Calculated properties

r2SCAN gives GaPdSrBa(11-20) surface (R3m) (film thickness 4.4 Å) a surface energy of 0.54 J/m2. CHGNet 0.3.0 (machine-learned potential) gives Al3Cu2(11-20) surface (P-3m1) (film thickness 6.1 Å) a surface energy of 0.74 J/m2. PET-OMAD-S (machine-learned potential) predicts that Hf6CN2(11-20) surface (P-31m) (film thickness 11.1 Å) has a surface energy of 2.28 J/m2. PET-OMat-S (machine-learned potential) gives AgMo6(010) surface (Fmmm) (film thickness 8.8 Å) a surface energy of 2.31 J/m2. rSCAN gives pyrite-type SiN2(001) surface (film thickness 11.1 Å) a surface energy of 2.52 J/m2. PET-OMat-S (machine-learned potential) predicts that the (10-11) surface of GdGa2 (P6/mmm) (10.8 Å film) has a surface energy of 0.79 J/m2. r2SCAN+rVV10 gives scheelite-type ScLiF4(001) surface (film thickness 10.0 Å) a surface energy of 0.68 J/m2. PET-OMat-S (machine-learned potential) gives β-Co2As2O7(110) surface (C2/m) (film thickness 5.0 Å) a surface energy of 0.48 J/m2. HISS predicts that the (110) surface of HfAlC2 (P4/mmm) (13.5 Å film) (remark: doubtful: it includes the strain energy of another functional's geometry) has a surface energy of 1.37 J/m2. PBEsol gives CsClF6(11-20) surface (R-3m) (film thickness 14.3 Å) a surface energy of 0.09 J/m2. EAM (force field) predicts that Ag3W5(010) surface (Immm) (film thickness 11.3 Å) has a surface energy of 1.55 J/m2. EAM (force field) gives Mo4Ta5(100) surface (I4/mmm) (film thickness 4.8 Å) a surface energy of 2.39 J/m2. HSE06 predicts that Ga3Ni2RhZr3(10-10) surface (P-62m) (film thickness 12.0 Å) (remark: doubtful: it includes the strain energy of another functional's geometry) has a surface energy of 2.30 J/m2. vdW-DF predicts that RhScLaSi2(100) surface (I-4m2) (film thickness 6.2 Å) (remark: doubtful: it includes the strain energy of another functional's geometry) has a surface energy of 1.57 J/m2. HSE06 predicts that BiCuBaSe3(010) surface (P21/m) (film thickness 6.2 Å) has a surface energy of 0.51 J/m2. r2SCAN gives Au2PdTi(100) surface (Pmmn) (film thickness 4.7 Å) a surface energy of 1.25 J/m2.